With DFT-PBEsol, we obtain for Co2Pt3Si10 (I4/mmm) a density of states within about 0.4 eV of the Fermi energy of 0.190 states/eV per atom.
With DFT (LDA), we obtain for ordered Ta0.5Nb0.5N (P321) (+1.5% uniaxial strain along [1-100]) a density of states within about 0.4 eV of the Fermi energy of 0.127 states/eV per atom.
Calculations on TlSbSeTe (Pmm2) (on the lattice of TlSbSTe) with rVV10 (remark: doubtful) yield a density of states within about 0.4 eV of the Fermi energy of 0.493 states/eV per atom.
With DFT-PBEsol, we obtain for Ga6N3P2As (P3m1) (+2.4% biaxial strain in the (0001) plane, other dimensions held) a density of states within about 0.4 eV of the Fermi energy of 0.080 states/eV per atom, an E_strain of 12.89 meV/atom and an average in-plane stress (σ_xx + σ_yy)/2 (tensile > 0) of 5.251 GPa.
Calculations on Cu6SbAsS8 (Pm) (+1.2% biaxial strain in the (100) plane) with DFT (LDA) yield a density of states within about 0.4 eV of the Fermi energy of 0.364 states/eV per atom.
Calculations on B1 InN with PBE+rVV10L yield a density of states within about 0.4 eV of the Fermi energy of 0.035 states/eV per atom.
Calculations on VPt2Si3 (Pmc21) with LDA (VWN) yield a density of states within about 0.4 eV of the Fermi energy of 0.322 states/eV per atom.
With DFT (LDA), we obtain for SbB5N6 (P3m1) a density of states within about 0.4 eV of the Fermi energy of 0.059 states/eV per atom.
Calculations on Ti2RuNiSi2 (P21/m) with RPBE yield a density of states within about 0.4 eV of the Fermi energy of 0.710 states/eV per atom.
Calculations on Fe5NiTe6 (P-3m1) with DFT-r2SCAN yield a density of states within about 0.4 eV of the Fermi energy of 0.904 states/eV per atom, a spin polarization near E_F of -45.50 % and a largest local spin magnetic moment μ_spin of 2.800 μB.
Calculations on Ge7C (C2/m) (+2.25% biaxial strain in the (001) plane, other dimensions held) with DFT-PBEsol yield a density of states within about 0.4 eV of the Fermi energy of 0.135 states/eV per atom and an average in-plane stress (σ_xx + σ_yy)/2 (tensile > 0) of 4.061 GPa.
With DFT-PBE, we obtain for In2AlPSb2 (C2/m) a density of states within about 0.4 eV of the Fermi energy of 0.318 states/eV per atom.
Calculations on Ta3Nb3C4N2 (Pm) (+4.5% uniaxial strain along [001]) with DFT-PBEsol yield a density of states within about 0.4 eV of the Fermi energy of 0.478 states/eV per atom.
With LAK, we obtain for Sb2S (Cmce) (at 2 GPa) a density of states within about 0.4 eV of the Fermi energy of 0.431 states/eV per atom.
Calculations on W6Cr7 (R-3m) (+0.75% biaxial strain in the (0001) plane) with SCAN (remark: doubtful: the average over energy may be far from the value at the Fermi level itself, and can even change the other way) yield a density of states within about 0.4 eV of the Fermi energy of 0.979 states/eV per atom.
Calculations on WMo3STe7 (Pm) (+4.5% shear strain between [010] and [001]) with LAK yield a density of states within about 0.4 eV of the Fermi energy of 0.253 states/eV per atom.